Calculated properties

Q: What does HSE06 at r2SCAN's lattice give for substitutional oxygen on the arsenic site (O_As) in aluminum arsenide (C3v-symmetric defect, net charge +1) (remark: the structure may be metastable in r2SCAN)?
A: The mean O–Al distance over 3 neighbors of the defect O atom in a 64-site cell with one k-point is 1.933 Å.